First-principles data

ZrLi₂P₂ [P-3m1, no. 164]
functional: PET-OMat-S (machine-learned potential)
remark: without LO-TO splitting
highest zone-center phonon frequency: 418 cm-1